DFT results

TiHfC2 (R-3m)
functional: PBEsol
basal-plane ρλ: 27.12 10⁻¹⁶ Ω m²
ρλ figure of merit for c-axis transport: 22.09 10⁻¹⁶ Ω m²